Computed values

1. Bi3SbTe6 [No. 8]: r²SCAN+rVV10 (remark: doubtful: it includes the strain energy of another functional's geometry) formation energy -0.2 eV/atom